According to DFT-r2SCAN, magnesium substituted for nickel at the coincidence interface of NiAl(110) and oxygen-terminated alpha-quartz SiO2(0001) (interfacial solute density of one atom per 1.74 nm², 15:8 surface cells in coincidence at 30°, SiO2 side strained by 2.9% and 0.8%) (remark: not checked against measurements; an idealized interface, with no sites tried inside the SiO2; the partner has distorted; the conductor would break within itself first; the fracture surfaces are metastable; the bare oxygen-rich face may have a lower form) has a free-surface segregation energy from a substitutional site in bulk NiAl (negative if bound), solute on the NiAl fracture surface of -3.35 eV.